{"compound": "ordered InTa0.5Nb0.5O4", "space_group": "P2", "method": "MACE-MPA-0 (machine-learned potential)", "formation energy [eV per atom]": -2.44}